Calculated properties

Cu1 N1 Ni5 Zn2(2 0 1) surface [P4/mmm, #123]
functional: the study of adsorption in HSE06+D4 (starting from r²SCAN's structures)
HSE06-D4 Ead of N: -0.64 eV
HSE06-D4 Ead of O: -0.59 eV
HSE06-D4 adsorption energy of N relative to that of O: -0.05 eV

Ir1 Ni1 Os1(1 1 0) surface [Imm2, #44]
functional: the study of adsorption in HSE06+D4 (starting from r²SCAN's structures)
HSE06-D4 Ead of N: -0.85 eV
HSE06-D4 Ead of O: 0.10 eV
HSE06-D4 adsorption energy of N relative to that of O: -0.95 eV